When the reaction O-H* + Hf(NMe2)4 → O-Hf(NMe2)3* + HNMe2 (Hf(NMe2)4 = tetrakis(dimethylamido)hafnium) at a full inhibitor layer of hexafluoroacetylacetone (enol) (bound by Hhfac + OH* → C5HO2F6* + H2O; 2.5 per nm²) on amorphous HfO2 film surface with an areal OH density of 6.7/nm² (1.19 nm² cell, gas at 10 Pa) is calculated with transition-state theory on rev-vdW-DF2//r2SCAN+rVV10 (remark: not checked against measurements; a surface atom is drawn up, over an unknown barrier; an unconfirmed saddle; one patch of a glass that a learned potential made; with estimated vibrations), the Arrhenius activation energy of the surface reaction starting from the adsorbed state at 250 °C is 2.29 eV, the base-10 logarithm of the unimolecular rate constant from the adsorbed state in s⁻¹ at 250 °C is -12.2, the log10 of the reverse rate constant in s⁻¹ at 250 °C is 9.8 and the log10 of the reactive sticking coefficient at 250 °C is -27.1. When the reaction SiH2I2 → SiHI2* + H* at a full inhibitor layer of aniline (bound by aniline → C6H6N* + ½ H2; 5.4 per nm²), less one molecule per cell, on bare Cu(111) surface (1.48 nm² cell, gas at 10 Pa) is calculated with transition-state theory on r2SCAN+rVV10 (remark: not checked against measurements; from a constrained structure, not a true saddle; the top may be a constrained point on the way into the layer; with estimated vibrations), the Arrhenius activation energy of the surface reaction starting from the adsorbed state at 400 °C is 0.50 eV, the base-10 logarithm of the Arrhenius A factor for reaction from the adsorbed precursor state in s⁻¹ at 400 °C is 12.2, the base-10 logarithm of the unimolecular rate constant from the adsorbed state in s⁻¹ at 400 °C is 8.4, the log10 of the reverse rate constant in s⁻¹ at 400 °C is 5.1 and the log10 of the reactive sticking coefficient at 400 °C is -6.8. When the reaction O-H* + MoOCl4 → O-MoOCl3* + HCl on 4H-SiC(0001) surface with one OH group bonded to each topmost Si (0.98 nm² cell, gas at 10 Pa) is calculated with transition-state theory on optB88-vdW//r2SCAN+rVV10 (remark: r2SCAN+rVV10 missed its lab check on sticking probabilities; a higher saddle may lie on the way; an electron probably moves on adsorption; on the hexagonally stacked one of this polytype's two terraces), the Arrhenius activation energy of the surface reaction starting from the adsorbed state at 250 °C is 1.05 eV and the base-10 logarithm of the unimolecular rate constant from the adsorbed state in s⁻¹ at 250 °C is 1.1. When the reaction O-H* + Ru(EtCp)(dmpd) → O-Ru(EtCp)* + Hdmpd (Ru(EtCp)(dmpd) = (2,4-dimethylpentadienyl)(ethylcyclopentadienyl)ruthenium) at a full inhibitor layer of trimethoxy(propyl)silane (bound by Si(nPr)(OMe)3 + H* → SiC5H13O2* + CH4O; 2.8 per nm²) on amorphous SiO2 film surface with an areal OH density of 4.1/nm² (1.45 nm² cell, gas at 10 Pa) is calculated with transition-state theory on rev-vdW-DF2//r2SCAN+rVV10 (remark: not checked against measurements; from a constrained structure, not a true saddle; one patch of a glass that a learned potential made; the slab has a lower form; with estimated vibrations), the Arrhenius activation energy of the surface reaction starting from the adsorbed state at 250 °C is 4.22 eV, the base-10 logarithm of the unimolecular rate constant from the adsorbed state in s⁻¹ at 250 °C is -27.3 and the log10 of the reactive sticking coefficient at 250 °C is -41.5. We ran transition-state theory on r2SCAN+rVV10 on the reaction AlMe2(OiPr) → AlMe(OiPr)* + Me* (AlMe2(OiPr) = isopropoxodimethylaluminium) at a full inhibitor layer of (dimethylamino)trimethylsilane (bound by SiMe3(NMe2) → SiC5H14N* + ½ H2; 1.9 per nm²) on bare Ru(0001) surface (1.57 nm² cell, gas at 10 Pa) (remark: not checked against measurements; from a constrained structure, not a true saddle; the inhibitors move aside, over an unknown barrier; the top may be a constrained point on the way into the layer; with estimated vibrations) and found that its Arrhenius activation energy of the surface reaction starting from the adsorbed state at 250 °C is 1.20 eV, its base-10 logarithm of the Arrhenius A factor for reaction from the adsorbed precursor state in s⁻¹ at 250 °C is 13.1, its base-10 logarithm of the unimolecular rate constant from the adsorbed state in s⁻¹ at 250 °C is 1.5, its log10 of the reverse rate constant in s⁻¹ at 250 °C is -2.0 and its log10 of the gross forward rate per site in s⁻¹ at 250 °C, not corrected for the reverse reaction is -3.2. We ran transition-state theory on HSE06-D3(BJ)//r2SCAN+rVV10 on the reaction O-H* + Hf(NMe2)4 → O-Hf(NMe2)3* + HNMe2 (Hf(NMe2)4 = tetrakis(dimethylamido)hafnium) at a full inhibitor layer of aniline (bound by aniline + OH* → C6H6N* + H2O; 4.2 per nm²), less one molecule per cell, on Cu native-oxide surrogate, Cu2O(100) with 5.6 bridging OH per square nanometer (1.43 nm² cell, gas at 10 Pa) (remark: not checked against measurements; with estimated vibrations) and found that its Arrhenius activation energy of the surface reaction starting from the adsorbed state at 250 °C is 1.68 eV, its base-10 logarithm of the unimolecular rate constant from the adsorbed state in s⁻¹ at 250 °C is -7.4, its log10 of the reverse rate constant in s⁻¹ at 250 °C is 8.0 and its log10 of the reactive sticking coefficient at 250 °C is -17.9. When the reaction N-H* + Ru(EtCp)2 → N-Ru(EtCp)* + EtCpH (Ru(EtCp)2 = bis(ethylcyclopentadienyl)ruthenium) at a full inhibitor layer of methanesulfonic acid (bound by MeSO3H + NH2* → CH3SO3* + NH3; 3.4 per nm²) on amorphous Si3N4 with 4.3 NH2 and 4.3 NH per nm² (1.16 nm² cell, gas at 10 Pa) is calculated with transition-state theory on ωB97M-V//r2SCAN+rVV10 (remark: not checked against measurements; a higher saddle may lie on the way; its edge-sharing tetrahedra may be unusually reactive; one patch of a glass that a learned potential made; the slab has a lower form; with estimated vibrations), the Arrhenius activation energy of the surface reaction starting from the adsorbed state at 250 °C is 4.52 eV, the base-10 logarithm of the unimolecular rate constant from the adsorbed state in s⁻¹ at 250 °C is -30.6, the log10 of the reverse rate constant in s⁻¹ at 250 °C is 4.1 and the log10 of the reactive sticking coefficient at 250 °C is -41.3. We ran transition-state theory on ωB97M-V//r2SCAN+rVV10 on the reaction Mo(CO)6 → Mo(CO)5* + CO at a full inhibitor layer of butyl(dimethylamino)dimethylsilane (bound by SiMe2(nBu)(NMe2) + H* → SiC6H15* + C2H7N; 2.7 per nm²), less one molecule per cell, on amorphous Al2O3 film surface with an areal OH density of 7.2/nm² (1.11 nm² cell, gas at 10 Pa) (remark: not checked against measurements; one patch of a glass that a learned potential made; the reference layer relaxed to a lower form; the slab has a lower form; with estimated vibrations) and found that its Arrhenius activation energy of the surface reaction starting from the adsorbed state at 250 °C is 1.64 eV, its base-10 logarithm of the unimolecular rate constant from the adsorbed state in s⁻¹ at 250 °C is -3.5, its log10 of the reverse rate constant in s⁻¹ at 250 °C is 2.2 and its log10 of the reactive sticking coefficient at 250 °C is -16.1. When the reaction MoCl5 → MoCl4* + Cl* at a full inhibitor layer of trimethoxy(phenyl)silane (bound by SiPh(OMe)3 → SiC8H11O2* + CH3O*; 1.1 per nm²) on bare (100) face of TiN (1.78 nm² cell, gas at 10 Pa) is calculated with transition-state theory on r2SCAN+rVV10 (remark: not checked against measurements; its electronic state is in doubt; with estimated vibrations), the Arrhenius activation energy of the surface reaction starting from the adsorbed state at 400 °C is 1.08 eV, the base-10 logarithm of the Arrhenius A factor for reaction from the adsorbed precursor state in s⁻¹ at 400 °C is 13.2, the base-10 logarithm of the unimolecular rate constant from the adsorbed state in s⁻¹ at 400 °C is 5.1, the log10 of the reverse rate constant in s⁻¹ at 400 °C is 8.5 and the log10 of the gross forward rate per site in s⁻¹ at 400 °C, not corrected for the reverse reaction is 4.1. We ran transition-state theory on rev-vdW-DF2//r2SCAN+rVV10 on the reaction MoCp2H2 → MoH(C5H5)2* + H* (MoCp2H2 = bis(cyclopentadienyl)dihydridomolybdenum) on bare W(110) surface (1.13 nm² cell, gas at 10 Pa) (remark: this method missed its lab check on sticking probabilities; the adsorbed molecule has a nearly broken bond) and found that its Arrhenius activation energy of the surface reaction starting from the adsorbed state at 250 °C is 0.36 eV and its base-10 logarithm of the unimolecular rate constant from the adsorbed state in s⁻¹ at 250 °C is 10.2. When the reaction O-H* + HfI4 → O-HfI3* + HI on amorphous WO3 with 4.1 OH per nm² (a model of tungsten's native oxide) (1.46 nm² cell, gas at 10 Pa) is calculated with transition-state theory on HSE06-D3(BJ)//r2SCAN+rVV10 (remark: r2SCAN+rVV10 missed its lab check on sticking probabilities; one patch of a glass that a learned potential made), the Arrhenius activation energy of the surface reaction starting from the adsorbed state at 250 °C is 0.59 eV, the base-10 logarithm of the unimolecular rate constant from the adsorbed state in s⁻¹ at 250 °C is 6.6, the log10 of the reverse rate constant in s⁻¹ at 250 °C is 5.0 and the log10 of the reactive sticking coefficient at 250 °C is 0.0. We ran transition-state theory on optB88-vdW//r2SCAN+rVV10 on the reaction RuO4 → RuO4 (which only trades O with the surface, and is left with no bond to it) on amorphous MoO3 with 4.1 OH/nm² (model of the native oxide on Mo) (1.46 nm² cell, gas at 10 Pa) (remark: r2SCAN+rVV10 missed its lab check on sticking probabilities; an upper limit; from a constrained structure, not a true saddle; one patch of a glass that a learned potential made; with estimated vibrations) and found that its Arrhenius activation energy of the surface reaction starting from the adsorbed state at 250 °C is 1.13 eV, its base-10 logarithm of the unimolecular rate constant from the adsorbed state in s⁻¹ at 250 °C is 2.3 and its log10 of the gross forward rate per site in s⁻¹ at 250 °C, not corrected for the reverse reaction is -4.9.